DFT results

When Mn at the (11-23)[1-100] symmetric tilt grain boundary in hcp Ru (substituting for Ru, 3.63 solute atoms per nm²) is calculated with PBEsol + Landauer transport (remark: the same calculation in r2SCAN missed its lab check on pure metals' clean boundaries; what a magnetic solute adds depends strongly on the functional; may not be converged), the impurity-induced excess boundary resistance (resistance × area) is -0.020 fΩ m², the ASR (area-specific resistance) is 0.628 fΩ m², the mean probability of electron backscattering at the interface is 52.1 % and the Landauer conductance per unit cross-sectional area is 0.8293 ×10¹⁵ S/m².
When a RuAl bicrystal (CsCl structure type) with Al atoms replaced by P at its Σ9 (221)[1-10] symmetric tilt boundary (3.75 solutes per nm² of boundary) is calculated with PBEsol + Landauer transport (remark: the same calculation in r2SCAN missed its lab check on pure metals' clean boundaries; may not be converged), the impurity-induced excess boundary resistance (resistance × area) is 0.177 fΩ m², the ASR (area-specific resistance) is 0.996 fΩ m², the mean probability of electron backscattering at the interface is 57.9 % and the Landauer conductance per unit cross-sectional area is 0.5807 ×10¹⁵ S/m².
When Cl at the Σ = 9 (221)[1-10] symmetric tilt grain boundary in fcc Ir (substitutional solute on the Ir site, 2.25 atoms nm⁻²) is calculated with r²SCAN + Landauer transport (remark: this method missed its lab check on pure metals' clean boundaries; may not be converged), the impurity-induced excess boundary resistance (resistance × area) is 0.076 fΩ m², the ASR (area-specific resistance) is 0.710 fΩ m², the mean probability of electron backscattering at the interface is 58.2 % and the Landauer conductance per unit cross-sectional area is 0.8194 ×10¹⁵ S/m².
We ran r²SCAN + Landauer transport on Co solute at the Σ9 (114)[1-10] STGB in bcc W (substitutional solute on the W site, 1.17 atoms nm⁻²) (remark: this method missed its lab check on pure metals' clean boundaries; the functionals differ widely on the added resistance; what a magnetic solute adds depends strongly on the functional; the functionals differ on the solute's moment; may not be converged) and found that its impurity-induced excess boundary resistance (resistance × area) is 0.010 fΩ m², its ASR (area-specific resistance) is 1.33 fΩ m², its mean probability of electron backscattering at the interface is 53.7 % and its Landauer conductance per unit cross-sectional area is 0.4028 ×10¹⁵ S/m².
When W solute at the Σ9 (114)[1-10] STGB in bcc Mo (substitutional solute on the Mo site, 2.37 atoms nm⁻²) is calculated with r²SCAN + Landauer transport (remark: this method missed its lab check on pure metals' clean boundaries; the solute hardly binds there; the solute's site lies off the boundary plane; may not be converged), the impurity-induced excess boundary resistance (resistance × area) is 0.017 fΩ m², the ASR (area-specific resistance) is 0.907 fΩ m², the mean probability of electron backscattering at the interface is 52.7 % and the Landauer conductance per unit cross-sectional area is 0.5809 ×10¹⁵ S/m².
We ran r²SCAN + Landauer transport on interstitial O at the Σ3 (111)[1-10] symmetric tilt grain boundary in CsCl-type NiAl (3.52 solute atoms per nm²) (remark: this method missed its lab check on pure metals' clean boundaries; may not be converged) and found that its impurity-induced excess boundary resistance (resistance × area) is 0.203 fΩ m², its ASR (area-specific resistance) is 0.902 fΩ m², its mean probability of electron backscattering at the interface is 49.4 % and its Landauer conductance per unit cross-sectional area is 0.5471 ×10¹⁵ S/m².
We ran LAK + Landauer transport on Mo substituting for Si at the asymmetric 60° grain boundary (-9 3 4)/(-5 -1 20) in C11b MoSi2 (most stable configuration found, antisite areal density 1.66 nm⁻²) (remark: the same calculation in r2SCAN missed its lab check on pure metals' clean boundaries; includes any change in the boundary's own structure; a lower structure may exist; sensitive to the cell, as the crystal has few channels; may not be converged) and found that its impurity-induced excess boundary resistance (resistance × area) is -1.7 fΩ m².
We ran r²SCAN + Landauer transport on Cl at the Σ5 [001] symmetric tilt grain boundary with (210) boundary plane in fcc Rh (substitutional solute on the Rh site, 6.19 atoms nm⁻²) (remark: this method missed its lab check on pure metals' clean boundaries; the solute changed the boundary's structure; the solute may have parted the grains; may not be converged) and found that its impurity-induced excess boundary resistance (resistance × area) is 1.58 fΩ m², its ASR (area-specific resistance) is 1.89 fΩ m², its mean probability of electron backscattering at the interface is 81.7 % and its Landauer conductance per unit cross-sectional area is 0.4322 ×10¹⁵ S/m².
We ran r²SCAN + Landauer transport on Ni substituting for Si at the Σ11 (113)[1-10] symmetric tilt grain boundary in fluorite CoSi<sub>2</sub> (1.07 solutes per nm² of boundary) (remark: this method missed its lab check on pure metals' clean boundaries; may not be converged) and found that its impurity-induced excess boundary resistance (resistance × area) is -0.33 fΩ m², its ASR (area-specific resistance) is 1.66 fΩ m², its mean probability of electron backscattering at the interface is 57.0 % and its Landauer conductance per unit cross-sectional area is 0.3444 ×10¹⁵ S/m².
We ran LAK + Landauer transport on Zn_Al substitution at the Σ5 (210)[001] STGB in Cu3Au-type Al<sub>3</sub>Sc (2.68 solutes per nm² of boundary) (remark: the same calculation in r2SCAN missed its lab check on pure metals' clean boundaries; may not be converged) and found that its impurity-induced excess boundary resistance (resistance × area) is 0.34 fΩ m², its ASR (area-specific resistance) is 1.91 fΩ m², its mean probability of electron backscattering at the interface is 52.3 % and its Landauer conductance per unit cross-sectional area is 0.2742 ×10¹⁵ S/m².
When magnesium at a Σ3 (112)[1-10] symmetrical tilt grain boundary in face-centered cubic copper (substitutional solute on the Cu site, 1.6 atoms nm⁻²) is calculated with r²SCAN + Landauer transport (remark: this method missed its lab check on pure metals' clean boundaries; may not be converged), the impurity-induced excess boundary resistance (resistance × area) is 0.030 fΩ m², the ASR (area-specific resistance) is 0.135 fΩ m², the mean probability of electron backscattering at the interface is 13.2 % and the Landauer conductance per unit cross-sectional area is 0.9768 ×10¹⁵ S/m².
When Cl-for-Ni substitution at the (011) twin boundary of MnP-structure NiSi (1.51 solutes per nm² of boundary) is calculated with LAK + Landauer transport (remark: the same calculation in r2SCAN missed its lab check on pure metals' clean boundaries; may not be converged), the impurity-induced excess boundary resistance (resistance × area) is 0.36 fΩ m², the ASR (area-specific resistance) is 2.25 fΩ m², the mean probability of electron backscattering at the interface is 55.7 % and the Landauer conductance per unit cross-sectional area is 0.2478 ×10¹⁵ S/m².
We ran LAK + Landauer transport on the θ-CuAl<sub>2</sub> (-5 -3 4)/(-3 2 1) asymmetric 31° grain boundary doped with interstitial oxygen (site ranked 46 of 88 by stability with a machine-learned interatomic potential (1 = most stable), 0.91 solute atoms/nm²) (remark: the same calculation in r2SCAN missed its lab check on pure metals' clean boundaries) and found that its impurity-induced excess boundary resistance (resistance × area) is 0.086 fΩ m², its ASR (area-specific resistance) is 1.12 fΩ m², its mean electron reflection probability for incidence from the (-5 -3 4) grain is 51.7 %, its mean electron reflection probability for incidence from the (-3 2 1) grain is 50.2 % and its Landauer conductance per unit cross-sectional area is 0.4554 ×10¹⁵ S/m².